DFT results

Q: What does r2SCAN+rVV10 give for triclinic C17H16N4S [P-1, No. 2]?
A: The electron effective mass m* is 3.50 m_e.

Q: What does r2SCAN+U+rVV10 give for rhombohedral ordered Rb0.5K0.5VBr4 [R-3, No. 148]?
A: The electron effective mass m* is 14.00 m_e.

Task: estimate the r2SCAN meta-GGA result for monoclinic SrMnN2 (strontium manganese nitride) [P2_1/c, No. 14].
Answer: electron effective mass m* 1.40 m_e

Q: What does r2SCAN+U give for tetragonal Tl2MnCrF6 (thallium manganese chromium fluoride) [I4/mmm, No. 139]?
A: The electron effective mass m* is 0.48 m_e.

Q: What does r2SCAN meta-GGA give for orthorhombic ordered Na0.5Li0.5PuS2 [Cmcm, No. 63]?
A: The electron effective mass m* is 26.00 m_e.

Task: estimate the r2SCAN meta-GGA result for orthorhombic CsCmMo2O8 [Pccm, No. 49].
Answer: electron effective mass m* 3.60 m_e

Task: estimate the r2SCAN+rVV10 result for monoclinic C13H23BrO [P2_1, No. 4].
Answer: electron effective mass m* 2.00 m_e

Q: What does r2SCAN+U+rVV10 give for triclinic CsCaCo2Cl8 (cesium calcium cobalt chloride) [P-1, No. 2]?
A: The electron effective mass m* is 26.00 m_e.

Task: estimate the r2SCAN meta-GGA result for trigonal MgSe14Si2Y6 [P3, No. 143].
Answer: electron effective mass m* 0.91 m_e

Q: What does r2SCAN+rVV10 give for CsAgSe4 [P212121]?
A: The electron effective mass m* is 1.10 m_e.

Q: What does r2SCAN+rVV10 give for orthorhombic LaAgSe2 (lanthanum silver selenide) [P2_12_12_1, No. 19]?
A: The electron effective mass m* is 1.30 m_e.

Q: What does r2SCAN+rVV10 give for orthorhombic C4H2N2O4 [P2_12_12_1, No. 19]?
A: The electron effective mass m* is 5.20 m_e.

Task: estimate the r2SCAN meta-GGA result for orthorhombic FHoO4S [Pnma, No. 62].
Answer: electron effective mass m* 1.40 m_e

Q: What does r2SCAN meta-GGA give for orthorhombic Ce2ThO6 (cerium thorium oxide) [Immm, No. 71]?
A: The electron effective mass m* is 9.80 m_e.

Q: What does r2SCAN meta-GGA give for monoclinic As2Ba2O5 [P2_1/c, No. 14]?
A: The electron effective mass m* is 1.10 m_e.

Q: What does r2SCAN+rVV10 give for rhombohedral AcClHI [R3m, No. 160]?
A: The electron effective mass m* is 0.72 m_e.

Q: What does r2SCAN meta-GGA give for trigonal Ba3N4O9Si6 [P3, No. 143]?
A: The electron effective mass m* is 0.46 m_e.

Task: estimate the r2SCAN+rVV10 result for orthorhombic KCrS3 (potassium chromium sulfide) [Immm, No. 71].
Answer: electron effective mass m* 5.10 m_e

Q: What does r2SCAN+rVV10 give for C10H14N8O4S2 [P21/c]?
A: The electron effective mass m* is 4.50 m_e.

Task: estimate the r2SCAN meta-GGA result for monoclinic RaWN3 (radium tungsten nitride) [C2/m, No. 12].
Answer: electron effective mass m* 2.80 m_e

Q: What does r2SCAN meta-GGA give for Sr2DyNbO6 [P21/c]?
A: The electron effective mass m* is 1.00 m_e.

Task: estimate the r2SCAN+rVV10 result for cubic rubidium hexachloroplumbate (Rb2PbCl6) [Fm-3m, No. 225].
Answer: electron effective mass m* 0.42 m_e

Q: What does r2SCAN+rVV10 give for rhombohedral ordered Sr2NI0.5Br0.5 [R-3m, No. 166]?
A: The electron effective mass m* is 0.52 m_e.

Q: What does r2SCAN+U give for monoclinic F11OV4 [C2, No. 5]?
A: The electron effective mass m* is 7.10 m_e.

Task: estimate the r2SCAN meta-GGA result for IrBiP [P21/c].
Answer: electron effective mass m* 0.31 m_e

Task: estimate the r2SCAN+U result for Sr2LaWO6 [P-1].
Answer: electron effective mass m* 1.20 m_e

Task: estimate the r2SCAN+U result for Li8Ti4O11 [P1].
Answer: electron effective mass m* 5.00 m_e

Task: estimate the r2SCAN meta-GGA result for rhombohedral Na2O6PoTi [R3, No. 146].
Answer: electron effective mass m* 0.76 m_e

Task: estimate the r2SCAN+rVV10 result for C17H19MnO2 [P-1].
Answer: electron effective mass m* 18.00 m_e

Task: estimate the r2SCAN+rVV10 result for triclinic C8H16LiNO [P-1, No. 2].
Answer: electron effective mass m* 2.20 m_e

Q: What does r2SCAN+rVV10 give for triclinic C8H20N6NiS2 [P-1, No. 2]?
A: The electron effective mass m* is 4.40 m_e.

Task: estimate the r2SCAN+rVV10 result for triclinic C30H24CoN4O14 [P-1, No. 2].
Answer: electron effective mass m* 2.10 m_e